Simulation summary

Crystal	Space group	Method	Remark	ΔH_mix relative to Rb₂ReBr₆ (Fm-3m) and K₂ReBr₆ (Fm-3m) [meV per atom]
ReRbKBr₆	F-43m, #216	PET-OMat-S (machine-learned potential)	not the ground state; doubtful: the cell and its end members may not have kept one structure	0.510